First-principles data

We ran r2SCAN ΔSCF on r2SCAN+rVV10 geometries on a surface Al atom (bonded to 3 O, and to F of the adsorbate; 0.2 Å above the adsorbate-free surface's top heavy atom; one of 2 alike) beside intact adsorbed hexafluoroacetylacetone (enol) on bare α-Al2O3(0001) (coverage 0.73 per nm²) (remark: its lab check passed, but had no case like this; at best metastable, as a reacted form is lower; a bond of the surface opens) and found that its Al 2p3/2 core-level shift with respect to the substrate line is 0.32 eV, its initial-state contribution to the Al 2p3/2 core-level shift relative to the substrate peak is -0.13 eV and its final-state (screening) contribution to the Al 2p3/2 binding energy shift from the substrate line is 0.45 eV.